Calculations on O on C's site with added H near the interface of nitrided SiO2 on the polar faces of 4H-SiC (0.9 Å into the 4H-SiC from interface 1, the Si face, (0001), of 4H-SiC against nitrided SiO2) with r²SCAN (remark: one site in one model; the same calculation in HSE06 missed its lab check) yield a transition level above valence band of 4H-SiC (+3/+1) of 0.33 eV and a transition level above valence band of 4H-SiC (+1/-1) of 2.27 eV.